First-principles data

RPBE-D3//r2SCAN+rVV10 predicts that NH2 on Si(111) terminated by one CH3 group per surface Si atom (coverage 0.87 per nm², reacted: its N on 2 Si, inserted into a surface bond, and in the surface 1 Si-Si bond opened) (remark: not checked against measurements; electrons probably enter the slab's conduction band, so it's sensitive to the cell and method; other products may be lower) has an energy change on reactive adsorption of the gas-phase molecule (negative if exothermic) of -0.43 eV.
rev-vdW-DF2//r2SCAN+rVV10 predicts that CF3 adsorbed on α-cristobalite SiO2(101) with 4.9 single silanols per nm² (coverage 0.61 per nm², reacted: split into CHOF2 (with OH from the surface, unbound) and F (on Si), 1 C-F bond opened) (remark: the same calculation in r2SCAN+rVV10 missed its lab check; other products may be lower) has an energy change on reactive adsorption of the gas-phase molecule (negative if exothermic) of -1.08 eV.
ωB97M-V//r2SCAN+rVV10 predicts that trisilylamine adsorbed on bare α-Al2O3(0001) (coverage 0.73 per nm², reacted: split into Si3NH8 (on Al and O) and H (on Al), 1 Si-H bond opened) (remark: not checked against measurements; other products may be lower) has an energy change on reactive adsorption of the gas-phase molecule (negative if exothermic) of -2.59 eV.
rev-vdW-DF2//r2SCAN+rVV10 predicts that hexafluoroacetylacetone (enol) adsorbed on fluorinated monoclinic HfO2(001), with 7.6 bridging F per nm² (coverage 0.95 per nm², reacted: split into C5HO2F6 (on Hf) and H (on O), 1 O-H bond opened) (remark: not checked against measurements; one of several forms of this termination; the surface is metastable, as it has a lower form; other products may be lower) has an energy change on reactive adsorption of the gas-phase molecule (negative if exothermic) of -1.22 eV.